Simulation summary

Crystal & Symmetry & Case & Method & Remark & C$_Q$(⁹¹Zr) [MHz] \\
\hline
monoclinic ZrO2 & P21/c & C on O's site next to Ta on Zr's site, charge 0, spin 1/2, on the O site with 4 Zr at a mean 2.21 Å, about C1 symmetry, nucleus: Zr with 6 O at 2.04 to 2.31 Å and 1 C at 2.25 Å, 2.25 Å from the atom with the most spin & PBEsol on HSE06 geometries & not checked against measurements; this charge is never the stable one & -24.9 \\
HfZrO$_4$ (hafnium zirconium oxide) & Pc & substitutional Si impurity at the Hf site paired with a substitutional Si impurity at the Hf site (Si$_\text{Hf}$–Si$_\text{Hf}$), polar orthorhombic phase, Hf and Zr in alternate (001) planes, charge -1, spin 1/2, about C1 symmetry, nucleus: Zr with 8 O at 2.15 to 2.62 Å, with the most spin & r2SCAN on HSE06 geometries & not checked against measurements; this charge is never the stable one & 47.4 \\